DFT results

We ran rVV10 on a sheet of VSnPtS6 (Cm) (1 layer) (remark: doubtful) and found that its conduction band minimum below the vacuum level is 5.8 eV. We ran LDA on the (010) facet of Hg$_{3}$STe$_{2}$ (Cmc2$_{1}$) (3.8 Å film) and found that its conduction band minimum below the vacuum level is 4.5 eV. When the (100) facet of TaZrAlO$_{6}$ (P4$_{2}$nm) (7.0 Å film) is calculated with PBEsol, the conduction band minimum below the vacuum level is 4.5 eV. When the (101) facet of Cu$_{2}$BeI$_{4}$ (I-42m) (15.8 Å film) is calculated with PBEsol, the conduction band minimum below the vacuum level is 2.7 eV. When the (010) facet of InSb$_{2}$Se (P-1) (20.9 Å film) is calculated with r²SCAN, the conduction band minimum below the vacuum level is 4.0 eV. We ran PBEsol on the (100) facet of BiLaO$_{3}$ (Pnma) (9.7 Å film) and found that its conduction band minimum below the vacuum level is 3.0 eV. We ran r²SCAN+rVV10 on the (001) facet of CrInO$_{3}$ (Pnma) (5.2 Å film) (remark: not the ground state) and found that its conduction band minimum below the vacuum level is 4.6 eV. When the (010) surface of Ba2CN2I2 (C2/m) (4.7 Å film) is calculated with HISS, the conduction band minimum below the vacuum level is 1.7 eV. When the (11-20) facet of Zn$_{4}$SSe$_{2}$Te (R3m) (10.0 Å film) is calculated with r²SCAN, the conduction band minimum below the vacuum level is 3.5 eV. When the (100) surface of GaS (Pnnm) (10.4 Å film) is calculated with PBEsol, the conduction band minimum below the vacuum level is 4.4 eV. We ran r²SCAN+D3(BJ) on the (11-20) surface of ZnInPS (R3m) (16.0 Å film) and found that its conduction band minimum below the vacuum level is 3.8 eV. We ran optB88-vdW on a sheet of W2S3Se (Cm) (2 layers) (remark: doubtful) and found that its conduction band minimum below the vacuum level is 4.6 eV.